Simulation summary

| formula | case | theory | remark | log10 of the desorption rate constant in s⁻¹ at 200 °C | log10 of the desorption rate constant in s⁻¹ at 300 °C | log10 of the desorption rate constant in s⁻¹ at 400 °C |
|---|---|---|---|---|---|---|
| CH3CHCHC(CH3)O adsorbed on Al-terminated RuAl(100) | - | detailed balance with unit sticking on rev-vdW-DF2 | this method missed its lab check on binding energies | -9.4 | -4.4 | -1.0 |
| EtCpH adsorbed on Si-terminated IrSi(011) (axes b < a < c) | EtCpH: 1-ethylcyclopentadiene | detailed balance with unit sticking on optB88-vdW//rev-vdW-DF2 | the same calculation in rev-vdW-DF2 missed its lab check on binding energies | -0.1 | 3.3 | 5.6 |
| Si-terminated PtSi(011) slab (axes b < a < c) carrying adsorbed SiClI3 | - | detailed balance with unit sticking on rev-vdW-DF2 | this method missed its lab check on binding energies; a pose with a barely broken bond is lower; some starts fell apart, so it may be short-lived | 10.5 | 11.6 | 12.3 |
| SiH2F2* on mixed Ru/Si-terminated RuSi(110) (CsCl structure) | - | detailed balance with unit sticking on RPBE//rev-vdW-DF2 | the same calculation in rev-vdW-DF2 missed its lab check on binding energies; some starts fell apart, so it may be short-lived | 7.0 | 8.7 | 9.9 |
| iPr-dad adsorbed on Al/Co-terminated CoAl(110) | iPr-dad: 1,4-diisopropyl-1,4-diazabutadiene | detailed balance with unit sticking on RPBE//rev-vdW-DF2 | the same calculation in rev-vdW-DF2 missed its lab check on binding energies | 10.6 | 12.2 | 13.3 |
| CH3OH adsorbed on an aluminum-terminated γ-TiAl(110) slab | - | detailed balance with unit sticking on r²SCAN+rVV10//rev-vdW-DF2 | the same calculation in rev-vdW-DF2 missed its lab check on binding energies; the slab's lower magnetic state isn't used | 8.0 | 9.3 | 10.2 |
| SiCl2/Rh(111) | - | detailed balance with unit sticking on RPBE//rev-vdW-DF2 | the same calculation in rev-vdW-DF2 missed its lab check on binding energies | -9.1 | -4.6 | -1.5 |
| SiH3Cl/Ti5Si3(0001) with mixed Si/Ti termination | - | detailed balance with unit sticking on optB88-vdW//rev-vdW-DF2 | the same calculation in rev-vdW-DF2 missed its lab check on binding energies; the program warned about an electronic state | -9.8 | -5.2 | -2.0 |
| Ru(C6H6)(chd) adsorbed on Ru(10-15) | chd: 1,3-cyclohexadiene | detailed balance with unit sticking on optB88-vdW//rev-vdW-DF2 | the same calculation in rev-vdW-DF2 missed its lab check on binding energies; some starts fell apart, so it may be short-lived | -22.8 | -15.6 | -10.6 |
| CO2 adsorbed on Co(0001) | - | detailed balance with unit sticking on r²SCAN+rVV10//rev-vdW-DF2 | the same calculation in rev-vdW-DF2 missed its lab check on binding energies | 11.7 | 12.0 | 12.1 |
| CH3CCH on Si-terminated CoSi2(111) | - | detailed balance with unit sticking on rev-vdW-DF2 | this method missed its lab check on binding energies | -6.4 | -2.2 | 0.7 |
| NO/TiN(100) with mixed N/Ti termination | - | detailed balance with unit sticking on r²SCAN+rVV10//rev-vdW-DF2 | the same calculation in rev-vdW-DF2 missed its lab check on binding energies | -4.6 | -0.9 | 1.7 |
| CH3CHCH2/W(110) | - | detailed balance with unit sticking on RPBE//rev-vdW-DF2 | the same calculation in rev-vdW-DF2 missed its lab check on binding energies | 8.7 | 10.3 | 11.4 |
| SiHCl3 on the Si-terminated (111) surface of C54-phase TiSi2 | - | detailed balance with unit sticking on optB88-vdW//rev-vdW-DF2 | the same calculation in rev-vdW-DF2 missed its lab check on binding energies; an adsorbed state has a lower form, perhaps behind a barrier; a pose with a barely broken bond is lower; some starts fell apart, so it may be short-lived | 11.4 | 12.1 | 12.6 |
| CH3F(ads) on β-Mo2N(001) (Mo/N-term.) | - | detailed balance with unit sticking on rev-vdW-DF2 | this method missed its lab check on binding energies | 10.5 | 11.2 | 11.7 |
| SiCl4 on Si-terminated tetragonal MoSi2(112) | - | detailed balance with unit sticking on rev-vdW-DF2 | this method missed its lab check on binding energies | 12.0 | 12.5 | 12.9 |
| AlI/NiAl(110) with mixed Al/Ni termination | - | detailed balance with unit sticking on r²SCAN+rVV10//rev-vdW-DF2 | the same calculation in rev-vdW-DF2 missed its lab check on binding energies | -14.4 | -9.1 | -5.4 |
| Al(N(CH3)2)Br2 adsorbed on Al-terminated Al3Ti(110) | - | detailed balance with unit sticking on rev-vdW-DF2 | this method missed its lab check on binding energies | -8.2 | -3.6 | -0.4 |
| MoOI/Mo(110) | - | detailed balance with unit sticking on r²SCAN+rVV10//rev-vdW-DF2 | the same calculation in rev-vdW-DF2 missed its lab check on binding energies | -50.8 | -38.7 | -30.2 |
| Al(N(CH3)2)2Br surface species on the Al-terminated (110) facet of Al3Ta | - | detailed balance with unit sticking on r²SCAN+rVV10//rev-vdW-DF2 | the same calculation in rev-vdW-DF2 missed its lab check on binding energies | -14.9 | -8.9 | -4.6 |
| TaF4* on the N-terminated ε-TaN(10-11) surface | - | detailed balance with unit sticking on optB88-vdW//rev-vdW-DF2 | the same calculation in rev-vdW-DF2 missed its lab check on binding energies | -28.9 | -20.6 | -14.9 |
| Ni(CO)4–NiSi(010) adsorption system (nickel/silicon surface termination, Miller indices in the b < a < c setting) | - | detailed balance with unit sticking on optB88-vdW//rev-vdW-DF2 | the same calculation in rev-vdW-DF2 missed its lab check on binding energies | 3.0 | 5.7 | 7.5 |
| CH3NC(CH3)NCH2/CoSi(100) with mixed Co/Si termination | - | detailed balance with unit sticking on r²SCAN+rVV10//rev-vdW-DF2 | the same calculation in rev-vdW-DF2 missed its lab check on binding energies; the slab's lower magnetic state isn't used | -16.1 | -9.9 | -5.6 |
| Hf[N(CH3)2]4 adsorbate on HfN(100) with mixed Hf/N termination | - | detailed balance with unit sticking on rev-vdW-DF2 | this method missed its lab check on binding energies; the program warned about an electronic state | -9.9 | -4.2 | -0.2 |
| cyclo[C(CH2CH3)CH2CH2CH2CH]* on Si-terminated NiSi2(111) | - | detailed balance with unit sticking on r²SCAN+rVV10//rev-vdW-DF2 | the same calculation in rev-vdW-DF2 missed its lab check on binding energies | 6.2 | 8.4 | 9.9 |
| AlH2(acac) adsorbed on Al/Ir-terminated IrAl(110) | acac: acetylacetonate | detailed balance with unit sticking on r²SCAN+rVV10//rev-vdW-DF2 | the same calculation in rev-vdW-DF2 missed its lab check on binding energies; a bond is so stretched that an adsorbate may be little more than its pieces | -27.2 | -19.4 | -13.9 |
| Al(C2H5)2Cp adsorbed on Al-terminated θ-CuAl2(001) | - | detailed balance with unit sticking on optB88-vdW//rev-vdW-DF2 | the same calculation in rev-vdW-DF2 missed its lab check on binding energies | 8.0 | 10.1 | 11.6 |
| chlorine adatom on the TiSi (210) facet terminated by Si (axis convention b < c < a) | - | detailed balance with unit sticking on optB88-vdW//rev-vdW-DF2 | the same calculation in rev-vdW-DF2 missed its lab check on binding energies | -25.6 | -18.7 | -13.9 |
| cyclo[CH(SiCl3)CHCHCHCH] adsorbed on Sc/Si-terminated ScSi(010) (axes c < a < b) | - | detailed balance with unit sticking on rev-vdW-DF2 | this method missed its lab check on binding energies; some starts fell apart, so it may be short-lived | -2.5 | 1.0 | 3.5 |
| AlI/RhAl(110) with mixed Al/Rh termination | - | detailed balance with unit sticking on RPBE//rev-vdW-DF2 | the same calculation in rev-vdW-DF2 missed its lab check on binding energies | -11.6 | -6.7 | -3.4 |
| WOI4 on Si-terminated tetragonal WSi2(112) | - | detailed balance with unit sticking on r²SCAN+rVV10//rev-vdW-DF2 | the same calculation in rev-vdW-DF2 missed its lab check on binding energies; the surface itself rearranges; some starts fell apart, so it may be short-lived | -24.7 | -17.2 | -12.0 |
| Al(C2H5)3/Al3Sc(111) with mixed Al/Sc termination | - | detailed balance with unit sticking on optB88-vdW//rev-vdW-DF2 | the same calculation in rev-vdW-DF2 missed its lab check on binding energies | 2.8 | 5.5 | 7.3 |